Compound, Space group, Case, Method, Remark, Result
Ca2ZrTiSi2O10, P-1, Al on Ti's site, r2SCAN with HSE06 band edges, -, (0/+1) thermodynamic transition level above the valence band edge 0.92 eV; (0/+1) thermodynamic transition level below the conduction band edge 4.09 eV; (-1/0) thermodynamic transition level above the valence band edge 1.31 eV; (-1/0) thermodynamic transition level below the conduction band edge 3.70 eV
Y2Co3Si5, C2/c, "(010) facet, terminated by Si over Si and Y2Co2", DFT (r2SCAN), -, local magnetic moment of the topmost Co atoms 0.11 μB
Sr2MgWO6, I4/m, "point defect V_Mg, in the growth that favours it most", r2SCAN with HSE06 band edges, further charges may be stable, formation energy for EF in the middle of the band gap 1.74 eV
RbZn(HSeO3)2Cl, P2/c, "point defect Ba_Rb, in the growth that favours it most", r2SCAN with HSE06 band edges, further charges may be stable, formation energy for EF in the middle of the band gap 1.09 eV